Calculated properties

| formula | symmetry | functional | result |
|---|---|---|---|
| orthorhombic Zn3Rb2SiP4 | C222 | r²SCAN | hole eff. mass (c direction) 0.51 m_0; effective mass of holes in the a direction 0.55 m_0; hole mass along the b-axis 10 m_0 |
| tetragonal Al3PdRu2 | P4/mmm | r²SCAN | ρλ along the worst axis 26.3 ×10⁻¹⁶ Ω m² |
| CsBiF4 | Cmcm | HSE06 | computed VBM–CBM gap 4.7 eV |
| monoclinic Ga2PtY2 | C2/m | r²SCAN | D(EF) with spin-orbit interaction 0.45 per eV per atom |
| NASICON-type BaZr4P6O24 | - | r²SCAN | C11 97.1 GPa; C12 13.4 GPa; C13 54.3 GPa; C33 154 GPa; C44 66.0 GPa; C14 -13.5 GPa |
| tetragonal Pd9Mn2Sb | P4/mmm | r²SCAN | computed fundamental gap including spin–orbit effects 0.00 eV |
| C6H18Si2Te | C2/c | r2SCAN+rVV10 | splitting of the top two valence bands 0.00 eV |
| orthorhombic MnSmCsSe3 | Cmcm | r2SCAN+rVV10 | C11 61.3 GPa; C12 15.6 GPa; C13 12.1 GPa; C22 34.6 GPa; C23 11.2 GPa; C33 80.9 GPa |
| tetragonal Ga2Ni2Y | I4/mmm | r²SCAN | net spin moment 0.0 μ_B/atom |
| monoclinic TiPaBr6 | C2/m | r2SCAN+U+rVV10 | net magnetization 0.14 T |
| Li3Cr2TiSe6 | C2/m | r2SCAN shifted to the HSE06 gap | n (λ = 589 nm, E at 32° to c) 2.72; refractive index for 589 nm light polarised at an angle of 13° to the a-axis 3.10; refractive index nb at 589 nm 3.38 |
| V5SiB2 | I4/mcm | r²SCAN | plasma energy ħω_p 3.04 eV; √⟨v_F²⟩ 3.08 ×10⁵ m/s; figure of merit ρ0λ 17.1 ×10⁻¹⁶ Ω m²; smallest intraband plasma frequency 2.94 eV; Drude plasma energy (maximum over directions) 3.23 eV; electrical resistivity times electron mean free path (ρ·λ) for transport along the best axis 15.8 ×10⁻¹⁶ Ω m² |
| Ba4PdPt | C2/c | r2SCAN+rVV10 | average volume per atom 44 Å3/atom |
| hexagonal MnZr6Te2 | P-62m | r²SCAN | bulk modulus 109 GPa |
| monoclinic ScYLa2Te4 | P2/m | r2SCAN+rVV10 | CIE 1976 lightness 50; CIELAB a* 18; b* 7; C* value in CIELAB color space 19 |
| monoclinic C9H13NO2S | P2_1 | r2SCAN+rVV10 | distance to the convex hull 155 meV/atom; cohesive energy per atom 4.59 eV atom⁻¹; ρ 1.44 g/cm³ |
| orthorhombic AlMg6Ca | Amm2 | r²SCAN | magnitude of CQ(Al) 7.56 MHz; highest nuclear quadrupole resonance frequency of aluminum 2.19 MHz |
| monoclinic Ga2SrI8 | C2/m | r2SCAN+rVV10 | ⟨q_Bader⟩(Sr) 1.55 e; ⟨q_Bader⟩(Ga) 1.05 e; ⟨q_Bader⟩(I) -0.46 e |
| orthorhombic InZnCa3 | Cmcm | r²SCAN | density of electronic states at εF 0.58 per eV per atom |
| spinel ZnFe2O4 | Fd-3m | r2SCAN+U | conduction-band density-of-states effective mass 2.9 m_0; CB effective density of states at 300 K 1.2e+20 cm⁻³; gap to the next-higher conduction band in the same spin channel 0.15 eV; mh* 3.2 m_0; density of states effective mass of holes 5.9 m_0; effective density of states in the valence band at 300 K 3.6e+20 cm⁻³ |
| monoclinic NiCrP2O8 | P2_1/m | r2SCAN+U | average volume per atom 11 Å3/atom |
| Sn6SiO8 | P63mc | r²SCAN | ⟨q_Bader⟩(Sn) 1.37 e; ⟨q_Bader⟩(Si) 3.29 e; ⟨q_Bader⟩(O) -1.44 e |
| tetragonal Sn2MgY2 | P4/mbm | r²SCAN | shear elastic modulus 46.4 GPa; elastic modulus (E) 113 GPa; Poisson's ratio 0.21; ρ 5.52 g/cm³; bulk modulus under hydrostatic loading 65.7 GPa; universal anisotropy 0.37 |
| NaHg6Tl | P4/mmm | r²SCAN | partial DOS of Hg 5d states at EF per eV and Hg atom 0.007; partial DOS of Tl 6s states at EF per eV and Tl atom 0.008; partial DOS of Tl 6p states at EF per eV and Tl atom 0.71 |
| cubic InAuY2 | Fm-3m | r²SCAN | In 5p orbital occupancy per atom 2.7; indium 5p band centre (filled states only, Fermi level at zero) -1.93 eV |
| orthorhombic CaLiGe2 | Pnma | r²SCAN | dip position in the reflection spectrum 630 nm; reflectance at the local minimum of the reflection spectrum 33 % |
| monoclinic Cr3AmB4O12 | C2 | r2SCAN+U shifted to the HSE06 gap | long-wavelength refractive index 1.88; ε∞ 3.52; real part of the complex refractive index at 589 nm 1.91; long-wavelength birefringence 0.081; optical birefringence at 589 nm 0.088; Abbe number Vd 38 |
| triclinic SnZnP2O7 | P-1 | r²SCAN | Zn 3d orbital occupancy per atom 9.9; occupied Zn 3d band center relative to the valence band maximum -5.49 eV; Sn 5s orbital occupancy per atom 1.8; occupied Sn 5s band center relative to the valence band maximum -3.26 eV; Sn 5p orbital occupancy per atom 1.0; occupied Sn 5p band center relative to the valence band maximum -4.05 eV |
| Rb3CdBr5 | I4/mcm | r2SCAN+rVV10 | principal component of the electric field gradient at the cadmium site -2.76 ×10²¹ V/m²; asymmetry parameter of the electric field gradient at Cd 0.00 |
| rhombohedral Zn8CuMg3 | R3m | r²SCAN | ε2 at 3 eV excluding the intraband (Drude) term 12; ε2 at 5 eV excluding the intraband (Drude) term 2.5 |
| orthorhombic Zn2Zr2Mg | Cmmm | r²SCAN | ⟨q_Bader⟩(Mg) 1.30 e; ⟨q_Bader⟩(Zr) 0.60 e; ⟨q_Bader⟩(Zn) -1.25 e |
| cubic Zn2PtPd | Fm-3m | r²SCAN | average volume per atom 14 Å3/atom |